Simulation summary

According to PBEsol on HSE06 geometries, the F(i)–Nb(Hf) center in monoclinic hafnium(IV) oxide (space group No. 14) (charge -2, spin 1, about C1 symmetry, nucleus: Nb with 7 O at 2.07 to 2.33 Å, part of the defect and with the most spin) has a site spin magnetisation (Voronoi-cell integration) of 1.304 electrons.

According to DFT-r2SCAN, an O vacancy near the interface of SiO2 on Si-strained Si0.5Ge0.5(001) (0.1 Å into the amorphous SiO2 from interface 1, total charge 0, reaction: Si-Si + H2 → Si-H + H-Si) (remark: one path at one site in one model; an end point may not be fully relaxed; only H's modes are counted; not checked against measurements) has a zero-point energy contribution to the forward reaction barrier for hydrogen (¹H) of -0.018 eV, a change in forward barrier height due to zero-point energy, deuterated of -0.013 eV, a ΔZPE‡_rev (H) of -0.098 eV, a zero-point vibrational energy correction to the reverse activation barrier, deuterium isotope of -0.069 eV, a ZPE correction to the reaction energy (H) of 0.080 eV and a ΔE_ZPE (reaction, D) of 0.056 eV.

According to r2SCAN+rVV10, the etch step CH3F(g) → CH3 (on 1 O) + F (on 3 La), with the surface's La-O formed (CH3F breaking its C-F bond) on clean hexagonal La2O3(0001) (lateral cell size: 1.20 nm²) (remark: charges from the smooth valence density) has a net Bader charge on the atoms originating from the gas at the transition state of -0.26 e and a summed Bader partial charge of the atoms supplied by the gas (after reaction, before product desorption) of -0.29 e.

At the rev-vdW-DF2//r2SCAN+rVV10 level, the reaction Br* + H* → HBr(g) (recombinative desorption) at the two atoms of one dimer (Ge-Br and Sn-H) on Cl/Ge(001)-(2×1), Cl-covered everywhere but the reaction site (2.56 nm² simulation cell) (remark: r2SCAN+rVV10 missed its lab check on barriers) shows a barrier height of 1.02 eV, a barrier for the back reaction of the adsorbed products of 0.29 eV and an overall activation energy, largest rise from any state to a later one, with desorption included of 1.26 eV.

According to DFT-r2SCAN, Mg diffusion by exchange with a vacancy in Ti2CN (space group No. 141) (atomically ordered alloy, impurity substituting for titanium and paired with a vacant titanium site) (remark: not checked against measurements) has a vacancy–solute binding energy, positive for attraction of -0.06 eV.

According to DFT-PBEsol, the band of the Sn-O stretch of OH bonded to Hf and Sn (one mode per cell) at the reacting site after the step Sn-O-H* + HfCl4 → Sn-O-HfCl3* + HCl (earlier: SnCl4 binds at O-H and loses Cl as HCl, then H2O replaces the grafted group's Cl with OH, releasing HCl (three times)) on α-cristobalite SiO2(101) with 4.9 single silanols per nm² (1.6 nm² cell) (remark: the product may have lower forms) has an average bond length for the stretching mode of 2.100 Å.

At the DFT-PBEsol level, magnesium at the coincidence interface of iridium (111) with silicon-terminated 3C-SiC(111) (one impurity atom per 0.77 nm², near-coincidence match of 4:3 surface cells, in-plane rotation 30°, misfit accommodated by straining SiC 1.9% and 1.9%) (remark: not checked against measurements; an idealized interface, with no sites tried inside the SiC) shows a ΔE_seg for the most stable segregation site, bulk Ir substitutional reference (negative = attractive) of -0.65 eV.

According to DFT-HSE06, Sb on Si's site in Si2N2O (space group Cmc21) (net spin 0 μB at charge +1 and 1 μB at charge 0) has a configuration-coordinate difference ΔQ between the q = +1 and q = 0 equilibrium geometries of 4.21 amu^½ Å and a max. atomic displacement, +1/0 of 0.53 Å.